Computed values

RPBE gives a single Cu adatom on Co(0001) under 1.5% of biaxial tension a dTS(ad–Co), shortest, lowest-barrier hop of 2.38 angstrom, an elevation above the unadsorbed surface's outermost atom at the activated state of the easiest hop of 1.95 angstrom, a Bader charge in the transition state (TS) of the easiest hop of -0.01 e and an unsigned Hirshfeld spin moment of the adatom in the transition state for the easiest hop of 0.06 Bohr magnetons.